First-principles data

regular network O atom close to the interface of amorphous Al₂O₃ on amorphous In₃GaZn₂O₈ (3.2 Å into the amorphous Al2O3 from interface 2, total charge +1, reaction: O-H → H on another O, sought towards the channel's middle) was studied in r2SCAN + transition-state theory with a kT/h prefactor (remark: one path at one site in one model; the bonds that change differ from those named; not checked against measurements), where its common logarithm of the forward rate coefficient in s⁻¹, with zero-point correction, at 125 °C equals -0.3 and its common logarithm of the forward rate coefficient in s⁻¹, with zero-point correction, at 400 °C equals 5.3.
Within r2SCAN + transition-state theory with a kT/h prefactor, a near-interface Si dangling bond with three Si back-bonds at HfO₂/Si(001) (0.7 Å into the Si from interface 2, the lower (001) face of Si against HfO2, total charge 0, reaction: Si• + NH3 → Si-NH2 + H) (remark: one path at one site in one model; the released atom ends up bonded, not free; more than one step, with one saddle converged; not checked against measurements) is found to have a common logarithm of the forward rate coefficient in s⁻¹, with zero-point correction, at 125 °C of 1.8, a common logarithm of the forward rate coefficient in s⁻¹, with zero-point correction, at 400 °C of 6.6, a log10(k_rev/s⁻¹) with zero-point energy correction at 125 °C of -1.4 and a log10(k_rev/s⁻¹) with zero-point energy correction at 400 °C of 4.7.
an O₂Si≡Si• centre near the SiO₂/Si(110) interface (1.4 Å into the amorphous SiO2 from interface 1, total charge 0, reaction: Si-H → bare Si + H in a nearby bond) was studied in RPBE + transition-state theory with a kT/h prefactor (remark: one path at one site in one model; the bonds that change differ from those named; a lower spin state wasn't relaxed; the same calculation in HSE06 missed its lab check), where its common logarithm of the forward rate coefficient in s⁻¹, with zero-point correction, at 125 °C equals -23.9, its common logarithm of the forward rate coefficient in s⁻¹, with zero-point correction, at 400 °C equals -8.6, its log10(k_rev/s⁻¹) with zero-point energy correction at 125 °C equals 4.9 and its log10(k_rev/s⁻¹) with zero-point energy correction at 400 °C equals 8.4.
Within r2SCAN + transition-state theory with a kT/h prefactor, Si_2O≡Si dangling bond near the interface in Si(001)/SiO₂/HfO₂ (0.6 Å into the Si from interface 1, the upper (001) face of Si against SiO2, total charge 0, reaction: Si-Cl + H2O → Si-OH + HCl) (remark: one path at one site in one model; the bonds that change differ from those named; not checked against measurements) is found to have a common logarithm of the forward rate coefficient in s⁻¹, with zero-point correction, at 125 °C of 8.3, a common logarithm of the forward rate coefficient in s⁻¹, with zero-point correction, at 400 °C of 10.4, a log10(k_rev/s⁻¹) with zero-point energy correction at 125 °C of -27.3 and a log10(k_rev/s⁻¹) with zero-point energy correction at 400 °C of -10.7.
Within HSE06 + transition-state theory with a kT/h prefactor, a-Al₂O₃/a-SiO₂ interface with a nearby oxygen vacancy (2.1 Å into the amorphous Al2O3 from interface 1, total charge +1, reaction: H in the O vacancy → the vacancy + H on a nearby anion) (remark: one path at one site in one model; not checked against measurements) is found to have a common logarithm of the forward rate coefficient in s⁻¹, with zero-point correction, at 125 °C of -23.8 and a common logarithm of the forward rate coefficient in s⁻¹, with zero-point correction, at 400 °C of -8.6.
a carbon dangling bond back-bonded to three silicon atoms near the interface of SiO₂ on the polar basal faces of 4H-SiC (model #2) (0.8 Å into the 4H-SiC from interface 2, the C face, (000-1), of 4H-SiC against SiO2, total charge 0, reaction: C• + H2 → C-H + H) was studied in r2SCAN + transition-state theory with a kT/h prefactor (remark: one path at one site in one model; the same calculation in HSE06 missed its lab check), where its common logarithm of the forward rate coefficient in s⁻¹, with zero-point correction, at 125 °C equals 3.0, its common logarithm of the forward rate coefficient in s⁻¹, with zero-point correction, at 400 °C equals 7.3, its log10(k_rev/s⁻¹) with zero-point energy correction at 125 °C equals 5.3 and its log10(k_rev/s⁻¹) with zero-point energy correction at 400 °C equals 8.6.
Within r2SCAN + transition-state theory with a kT/h prefactor, a Si dangling-bond defect (nearest neighbors: two O, one Si) near the Si₀.₇₅Ge₀.₂₅(110)/SiO₂ interface with the Si₀.₇₅Ge₀.₂₅ epitaxially strained to Si (1.4 Å into the amorphous SiO2 from interface 1, total charge 0, reaction: Si• + NH3 → Si-NH2 + H) (remark: one path at one site in one model; the released atom ends up bonded, not free; an end point may not be fully relaxed; more than one step, with one saddle converged; not checked against measurements) is found to have a common logarithm of the forward rate coefficient in s⁻¹, with zero-point correction, at 125 °C of 10.8 and a common logarithm of the forward rate coefficient in s⁻¹, with zero-point correction, at 400 °C of 11.9.
Within HSE06 + transition-state theory with a kT/h prefactor, an O vacancy near the interface of amorphous HfO2 on amorphous InGa3Zn2O8 (0.2 Å into the amorphous HfO2 from interface 1, total charge +2, reaction: H in the O vacancy + H on a nearby anion → the vacancy + H2) (remark: one path at one site in one model; an end point may not be fully relaxed; the reactants have a lower arrangement; not checked against measurements) is found to have a common logarithm of the forward rate coefficient in s⁻¹, with zero-point correction, at 125 °C of 10.5 and a common logarithm of the forward rate coefficient in s⁻¹, with zero-point correction, at 400 °C of 11.7.
regular Ge-Ge bonding site near the interface of Ge(001) with GeO₂ (1.1 Å into the Ge from interface 1, total charge 0, reaction: Ge-Ge + H2 → Ge-H + H-Ge) was studied in HISS + transition-state theory with a kT/h prefactor (remark: one path at one site in one model; the reactants have a lower arrangement; not checked against measurements), where its common logarithm of the forward rate coefficient in s⁻¹, with zero-point correction, at 125 °C equals -16.8 and its common logarithm of the forward rate coefficient in s⁻¹, with zero-point correction, at 400 °C equals -4.4.
Within HISS + transition-state theory with a kT/h prefactor, Ge DB with Ge_2O backbonding near the SiO₂/Ge(001) interface (0.6 Å into the Ge from interface 1, total charge 0, reaction: Ge• + H2 → Ge-H + H) (remark: one path at one site in one model; the released atom ends up bonded, not free; not checked against measurements) is found to have a common logarithm of the forward rate coefficient in s⁻¹, with zero-point correction, at 125 °C of 1.3 and a common logarithm of the forward rate coefficient in s⁻¹, with zero-point correction, at 400 °C of 6.3.
a-HfO₂/a-InGaZn₄O₇ interface with a nearby oxygen vacancy (2.9 Å into the amorphous InGaZn4O7 from interface 2, total charge 0, reaction: the O vacancy + H2 → 2 H on its cations) was studied in r2SCAN + transition-state theory with a kT/h prefactor (remark: one path at one site in one model; the reactants have a lower arrangement; not checked against measurements), where its common logarithm of the forward rate coefficient in s⁻¹, with zero-point correction, at 125 °C equals 8.9 and its common logarithm of the forward rate coefficient in s⁻¹, with zero-point correction, at 400 °C equals 10.8.
the oxygen vacancy near the interface between amorphous Al₂O₃ and ZnO(112̄0) (5.3 Å into the amorphous Al2O3 from interface 1, total charge +1, reaction: H in the O vacancy → the vacancy + H on a nearby anion) was studied in HSE06 + transition-state theory with a kT/h prefactor (remark: one path at one site in one model; not checked against measurements), where its common logarithm of the forward rate coefficient in s⁻¹, with zero-point correction, at 125 °C equals -24.3 and its common logarithm of the forward rate coefficient in s⁻¹, with zero-point correction, at 400 °C equals -8.9.
Within HISS + transition-state theory with a kT/h prefactor, regular Al-O bond near the a-ZrO₂/a-Al₂O₃ interface (1.0 Å into the amorphous Al2O3 from interface 1, total charge 0, reaction: Al-O + H2 → Al-H + H-O) (remark: one path at one site in one model; not checked against measurements) is found to have a common logarithm of the forward rate coefficient in s⁻¹, with zero-point correction, at 125 °C of 10.4, a common logarithm of the forward rate coefficient in s⁻¹, with zero-point correction, at 400 °C of 11.7, a log10(k_rev/s⁻¹) with zero-point energy correction at 125 °C of 9.0 and a log10(k_rev/s⁻¹) with zero-point energy correction at 400 °C of 10.8.
an O vacancy near the interface of Al2O3 on cation-terminated In0.5Ga0.5As(001) (0.1 Å into the In0.5Ga0.5As from interface 1, the upper cation-terminated (001) face of In0.5Ga0.5As against Al2O3, total charge +1, reaction: H in the O vacancy → the vacancy + H on a nearby anion) was studied in HSE06 + transition-state theory with a kT/h prefactor (remark: one path at one site in one model; not checked against measurements), where its common logarithm of the forward rate coefficient in s⁻¹, with zero-point correction, at 125 °C equals -5.1, its common logarithm of the forward rate coefficient in s⁻¹, with zero-point correction, at 400 °C equals 2.5, its log10(k_rev/s⁻¹) with zero-point energy correction at 125 °C equals -6.1 and its log10(k_rev/s⁻¹) with zero-point energy correction at 400 °C equals 1.9.
Within HISS + transition-state theory with a kT/h prefactor, a regular O atom near the interface of amorphous Al2O3 on β-Ga2O3(-201) (1.4 Å into the amorphous Al2O3 from interface 1, total charge +1, reaction: O-H → H on another O, sought towards the channel's middle) (remark: one path at one site in one model; not checked against measurements) is found to have a common logarithm of the forward rate coefficient in s⁻¹, with zero-point correction, at 125 °C of 9.5, a common logarithm of the forward rate coefficient in s⁻¹, with zero-point correction, at 400 °C of 11.1, a log10(k_rev/s⁻¹) with zero-point energy correction at 125 °C of 6.2 and a log10(k_rev/s⁻¹) with zero-point energy correction at 400 °C of 9.2.
a Si dangling bond (backed by three O) near the interface of SiO2 on Si0.5Ge0.5(001) strained to Si (3.6 Å into the amorphous SiO2 from interface 2, total charge 0, reaction: Si• + HCl → Si-Cl + H) was studied in HISS + transition-state theory with a kT/h prefactor (remark: one path at one site in one model; an end point may not be fully relaxed; not checked against measurements), where its common logarithm of the forward rate coefficient in s⁻¹, with zero-point correction, at 125 °C equals 7.6, its common logarithm of the forward rate coefficient in s⁻¹, with zero-point correction, at 400 °C equals 10.0, its log10(k_rev/s⁻¹) with zero-point energy correction at 125 °C equals -0.4 and its log10(k_rev/s⁻¹) with zero-point energy correction at 400 °C equals 5.2.
Within r2SCAN+rVV10 + transition-state theory with a kT/h prefactor, a-HfO₂/a-InGaZnO₄ interface with a nearby oxygen vacancy (2.6 Å into the amorphous InGaZnO4 from interface 2, total charge 0, reaction: the O vacancy + H2 → 2 H on its cations) (remark: one path at one site in one model; not checked against measurements) is found to have a common logarithm of the forward rate coefficient in s⁻¹, with zero-point correction, at 125 °C of 8.0, a common logarithm of the forward rate coefficient in s⁻¹, with zero-point correction, at 400 °C of 10.2, a log10(k_rev/s⁻¹) with zero-point energy correction at 125 °C of 0.0 and a log10(k_rev/s⁻¹) with zero-point energy correction at 400 °C of 5.5.
Within r2SCAN + transition-state theory with a kT/h prefactor, a Si dangling bond back-bonded to three N atoms near the interface of Si₃N₄ on the polar faces of GaN (1.0 Å into the amorphous Si3N4 from interface 2, the N face, (000-1), of GaN against Si3N4, total charge 0, reaction: Si-H → bare Si + H on a nearby anion) (remark: one path at one site in one model; the bonds that change differ from those named; not checked against measurements) is found to have a common logarithm of the forward rate coefficient in s⁻¹, with zero-point correction, at 125 °C of -9.4, a common logarithm of the forward rate coefficient in s⁻¹, with zero-point correction, at 400 °C of -0.1, a log10(k_rev/s⁻¹) with zero-point energy correction at 125 °C of 8.0 and a log10(k_rev/s⁻¹) with zero-point energy correction at 400 °C of 10.2.
Within HISS + transition-state theory with a kT/h prefactor, a regular O atom near the interface of amorphous HfO2 on amorphous In3GaZn2O8 (0.7 Å into the amorphous In3GaZn2O8 from interface 2, total charge +1, reaction: O-H → H on another O, sought towards the channel's middle) (remark: one path at one site in one model; not checked against measurements) is found to have a common logarithm of the forward rate coefficient in s⁻¹, with zero-point correction, at 125 °C of 10.2 and a common logarithm of the forward rate coefficient in s⁻¹, with zero-point correction, at 400 °C of 11.5.
Within r2SCAN + transition-state theory with a kT/h prefactor, a near-interface Ge dangling bond with three Ge back-bonds at HfO₂/Ge(001) (0.7 Å into the Ge from interface 2, the lower (001) face of Ge against HfO2, total charge 0, reaction: Ge• + H2 → Ge-H + H) (remark: one path at one site in one model; the released atom ends up bonded, not free; an end point may not be fully relaxed; more than one step, with one saddle converged; not checked against measurements) is found to have a common logarithm of the forward rate coefficient in s⁻¹, with zero-point correction, at 125 °C of 3.8 and a common logarithm of the forward rate coefficient in s⁻¹, with zero-point correction, at 400 °C of 7.8.
Within HSE06 + transition-state theory with a kT/h prefactor, O vacancy in the vicinity of the a-InGaZnO₄/a-SiO₂ interface (model no. 2) (3.4 Å into the amorphous InGaZnO4 from interface 2, total charge +1, reaction: H in the O vacancy → the vacancy + H on a nearby anion) (remark: one path at one site in one model; an end point may not be fully relaxed; not checked against measurements) is found to have a common logarithm of the forward rate coefficient in s⁻¹, with zero-point correction, at 125 °C of -4.0, a common logarithm of the forward rate coefficient in s⁻¹, with zero-point correction, at 400 °C of 3.2, a log10(k_rev/s⁻¹) with zero-point energy correction at 125 °C of -1.6 and a log10(k_rev/s⁻¹) with zero-point energy correction at 400 °C of 4.6.
an As dangling bond (backed by two Ga and one As) near the interface of Al2O3 on As-terminated GaAs(001) (1.2 Å into the GaAs from interface 1, the upper As-terminated (001) face of GaAs against Al2O3, total charge +1, reaction: As-H + H in a bond of the channel → bare As + H2) was studied in HSE06 + transition-state theory with a kT/h prefactor (remark: one path at one site in one model; a route with other bond changes is lower; the bonds that change differ from those named; an end point may not be fully relaxed; not checked against measurements), where its common logarithm of the forward rate coefficient in s⁻¹, with zero-point correction, at 125 °C equals -13.3, its common logarithm of the forward rate coefficient in s⁻¹, with zero-point correction, at 400 °C equals -2.3, its log10(k_rev/s⁻¹) with zero-point energy correction at 125 °C equals 6.2 and its log10(k_rev/s⁻¹) with zero-point energy correction at 400 °C equals 9.2.
Within HSE06 + transition-state theory with a kT/h prefactor, an O vacancy near the interface of amorphous HfO2 on amorphous Al2O3 (5.0 Å into the amorphous Al2O3 from interface 1, total charge +2, reaction: H in the O vacancy + H on a nearby anion → the vacancy + H2) (remark: one path at one site in one model; not checked against measurements) is found to have a common logarithm of the forward rate coefficient in s⁻¹, with zero-point correction, at 125 °C of -2.3, a common logarithm of the forward rate coefficient in s⁻¹, with zero-point correction, at 400 °C of 4.1, a log10(k_rev/s⁻¹) with zero-point energy correction at 125 °C of 9.9 and a log10(k_rev/s⁻¹) with zero-point energy correction at 400 °C of 11.4.
an N vacancy near the interface of Si₃N₄ on the polar faces of Al₀.₂₅Ga₀.₇₅N (1.4 Å into the amorphous Si3N4 from interface 2, the N face, (000-1), of Al0.25Ga0.75N against Si3N4, total charge +2, reaction: H in the N vacancy → the vacancy + H on a nearby anion) was studied in HSE06 + transition-state theory with a kT/h prefactor (remark: one path at one site in one model; not checked against measurements), where its common logarithm of the forward rate coefficient in s⁻¹, with zero-point correction, at 125 °C equals -0.2, its common logarithm of the forward rate coefficient in s⁻¹, with zero-point correction, at 400 °C equals 5.4, its log10(k_rev/s⁻¹) with zero-point energy correction at 125 °C equals -18.1 and its log10(k_rev/s⁻¹) with zero-point energy correction at 400 °C equals -5.2.
Within HSE06 + transition-state theory with a kT/h prefactor, a regular In-O bond near the interface of amorphous Al2O3 on amorphous InGaZnO4 (2.0 Å into the amorphous InGaZnO4 from interface 1, total charge 0, reaction: In-O + H2 → In-H + H-O) (remark: one path at one site in one model; the bonds that change differ from those named; an end point may not be fully relaxed; not checked against measurements) is found to have a common logarithm of the forward rate coefficient in s⁻¹, with zero-point correction, at 125 °C of 4.3, a common logarithm of the forward rate coefficient in s⁻¹, with zero-point correction, at 400 °C of 8.1, a log10(k_rev/s⁻¹) with zero-point energy correction at 125 °C of -3.8 and a log10(k_rev/s⁻¹) with zero-point energy correction at 400 °C of 3.2.
Within RPBE + transition-state theory with a kT/h prefactor, N_2O≡Si dangling bond near the Si(001)/Si₄O₅N₂ interface (4.1 Å into the amorphous Si4O5N2 from interface 1, total charge 0, reaction: Si-Cl + H2O → Si-OH + HCl) (remark: one path at one site in one model; an end point may not be fully relaxed; the path dips below its start; not checked against measurements) is found to have a common logarithm of the forward rate coefficient in s⁻¹, with zero-point correction, at 125 °C of 2.9 and a common logarithm of the forward rate coefficient in s⁻¹, with zero-point correction, at 400 °C of 7.2.
regular Al-O bond near the a-Al₂O₃/a-InGaZn₄O₇ interface (1.3 Å into the amorphous Al2O3 from interface 2, total charge 0, reaction: Al-O + H2 → Al-H + H-O) was studied in HISS + transition-state theory with a kT/h prefactor (remark: one path at one site in one model; more than one step, with one saddle converged; not checked against measurements), where its common logarithm of the forward rate coefficient in s⁻¹, with zero-point correction, at 125 °C equals -19.7, its common logarithm of the forward rate coefficient in s⁻¹, with zero-point correction, at 400 °C equals -6.1, its log10(k_rev/s⁻¹) with zero-point energy correction at 125 °C equals 7.6 and its log10(k_rev/s⁻¹) with zero-point energy correction at 400 °C equals 10.0.
a regular Si-O bond near the interface of Al2O3 on Si(001) (0.0 Å into the Si from interface 1, the upper (001) face of Si against Al2O3, total charge 0, reaction: Si-O + H2O → Si-OH + H-O) was studied in RPBE + transition-state theory with a kT/h prefactor (remark: one path at one site in one model; the bonds that change differ from those named; not checked against measurements), where its common logarithm of the forward rate coefficient in s⁻¹, with zero-point correction, at 125 °C equals -12.7, its common logarithm of the forward rate coefficient in s⁻¹, with zero-point correction, at 400 °C equals -2.0, its log10(k_rev/s⁻¹) with zero-point energy correction at 125 °C equals 3.9 and its log10(k_rev/s⁻¹) with zero-point energy correction at 400 °C equals 7.8.
Within r2SCAN + transition-state theory with a kT/h prefactor, N_2O≡Si dangling bond near the Si(001)/Si₂N₂O interface (3.5 Å into the amorphous Si2N2O from interface 1, total charge 0, reaction: Si-H + H2O → Si-OH + H2) (remark: one path at one site in one model; not checked against measurements) is found to have a common logarithm of the forward rate coefficient in s⁻¹, with zero-point correction, at 125 °C of -5.7, a common logarithm of the forward rate coefficient in s⁻¹, with zero-point correction, at 400 °C of 2.1, a log10(k_rev/s⁻¹) with zero-point energy correction at 125 °C of -8.9 and a log10(k_rev/s⁻¹) with zero-point energy correction at 400 °C of 0.3.